formula, symmetry, system, theory, remark, result
CaAg2Si2, I4/mmm, "neutral Ag-on-Ca antisite, 25-atom cell", DFT (r2SCAN), -, DOS near EF (about ±0.4 eV) 0.312 states/eV per atom
TlCoBiCl6(11-20) surface, P312, 10.0 Å thick film, DFT (PBEsol), -, IP 5.54 eV
Ni2GeO4, Fd-3m, "In substituting for Ni, 1 in 8", DFT (PBEsol), -, ΔE_sub -0.75 eV
Hf2ZrFe, Cmc21, -, vdW-DF2, doubtful: it includes the strain energy of another functional's geometry, Zr3Fe–Hf3Fe mixing energy (Cmcm endmembers as reference) 9.175 meV atom⁻¹
PdF3 (palladium trifluoride), P321, "(10-10) facet, 15.6 Å thick film", DFT (PBEsol), -, surface formation energy 0.34 J m-2
cubic copper nitride, -, "substitutional Ti impurity at the Cu site (Ti(Cu)), on 1 of 24 sublattice sites", DFT (r2SCAN), doubtful, ΔE_sub -0.46 eV
Y3Zr2N4, P-3m1, "neutral N vacancy (site 1 of 2), 36-atom cell, from the pure elements", r2SCAN-L, doubtful: it includes the strain energy of another functional's geometry, defect formation enthalpy ΔHf 4.19 eV
HfNb5C4, C2/m, -, SevenNet-0 (machine-learned potential), -, lowest zone-centre optic mode frequency (negative when imaginary) 108.0 cm^-1
Co2ZnAl3(101) surface, P4/mmm, 10.9 Å thick film, HSEsol, doubtful, electron work function 4.18 eV
cryolite (sodium hexafluoroaluminate), -, "substitutional Ge impurity at the Al site (Ge(Al)), on 1 of 4 sublattice sites", DFT (PBEsol), -, net spin magnetisation per cell 1 μ_B; maximum local spin moment 0.279 μ_B
Cd2ZrScBi2, P-4m2, -, BEEF-vdW, -, atomic volume 26.9 Å^3/atom
TiV2Mo, Fm-3m, "(110) surface, 6.5 Å film", DFT (PBEsol), -, electron work function 4.68 eV